{"compound": "melt-quenched amorphous zinc tin oxide (Sn/(Zn+Sn) = 0.29)", "method": "r²SCAN+rVV10", "remark": "a learned potential made the glass; this method failed its lab check; its conductivities tend to be low", "Allen-Feldman thermal conductivity (100 K) [W/(m K)]": 0.470, "Allen-Feldman thermal conductivity (150 K) [W/(m K)]": 0.611, "Allen-Feldman thermal conductivity (200 K) [W/(m K)]": 0.706, "Allen-Feldman thermal conductivity (250 K) [W/(m K)]": 0.771, "Allen-Feldman thermal conductivity (400 K) [W/(m K)]": 0.869, "Allen-Feldman thermal conductivity (500 K) [W/(m K)]": 0.897}
{"compound": "amorphous Zn65Ge25W10 oxide", "method": "r²SCAN+rVV10", "remark": "a learned potential made the glass", "Cahill-Pohl minimum thermal conductivity at 300 K [W/(m K)]": 0.85, "Cahill-Pohl minimum thermal conductivity at high temperature [W/(m K)]": 0.93, "longitudinal speed of sound [km/s]": 4.57, "transverse speed of sound [km/s]": 2.30}